Task: estimate the DFT-LDA result for TaNb$_3$C$_4$ [Pm$\bar{3}$m, No. 221] (remark: doubtful: it includes the strain energy of another functional's geometry).
Answer: ΔH$_f$ -0.64 eV atom⁻¹

Task: estimate the HSE06 hybrid DFT result for Ir$_2$NiO$_6$ [P4$_2$/mnm, No. 136] (remark: doubtful: it includes the strain energy of another functional's geometry).
Answer: ΔH$_f$ -0.80 eV atom⁻¹

Q: What does HSE06 hybrid DFT give for SrAg$_5$In [I$\bar{4}$m2, No. 119] (remark: doubtful: it includes the strain energy of another functional's geometry)?
A: The ΔH$_f$ is -0.20 eV atom⁻¹.

Q: What does PET-OMat-S+D3(BJ) (machine-learned potential) give for Cd$_4$HgSeTe$_4$ [I$\bar{4}$, No. 82]?
A: The ΔH$_f$ is -0.33 eV atom⁻¹.